Computed values

## CdBaOSe (space group P63mc, #186), +1.5% biaxial strain in (0001), no Poisson relaxation
DFT (r2SCAN) results
static relative permittivity: 11.8